DFT results

MS-B86bl run on CaHfN2 in I-42d finished: reciprocal of the direction-averaged inverse hole effective mass = 1.296 m₀
r2SCAN-L run on WNi2Cu in P4/mmm (remark: doubtful: it includes the strain energy of another functional's geometry) finished: formation enthalpy = 0.03 eV/atom
r2SCAN meta-GGA run on HfTiSi2 in Amm2 finished: volume = 15.9 Å³/atom
DFT (PBEsol) run on PbSiGe2 in Pmm2, at the lattice parameters of SnSiGe2 finished: DOS within ~0.2 eV of E_F = 0.067 states/eV per atom